LAK on r2SCAN geometries predicts that an O atom (bonded to 1 In and 2 Ga; 3.26 Å from the defect) at interstitial H (charge +1; as a hydroxyl; nearest metals Ga at 2.6 Å, In at 2.8 Å, Ga at 2.9 Å, Zn at 3.0 Å and Zn at 3.4 Å) in low-density a-InGaZnO₄ (ρ = 4.75 g/cm³) (remark: such values missed their lab check; a learned potential made the glass) has a NQCC C_Q for ¹⁷O of -5.06 MHz.